B3LYP-D4/C-PCM with 12 explicit outer waters gives the [Ce(C2H3O2)3(H2O)4] species in an aqueous medium (tricapped trigonal prismatic, doublet, ligand bound by 5 carboxyl O; ligand, in any protonation state: acetate) a mean length of the Ce–O bonds to the ligand's carboxyl donors of 2.600 Å, a mean Ce–O(H2O) bond length of 2.599 Å, a H-bond count with outer waters (solute as donor) of 7 and a number of solute–outer water hydrogen bonds with the solute as acceptor of 9.